DFT results

[r2SCAN] MgIn6Sn2 [P-3m1], (11-20) surface, 5.2 Å film (remark: doubtful): density of states within about 0.2 eV of the Fermi level = 0.456 states/eV per atom
[HSE06] La2PTe [R3m, no. 160], (11-20) slab, 8.5 Å thin film: density of states within about 0.2 eV of the Fermi level = 0.372 states/eV per atom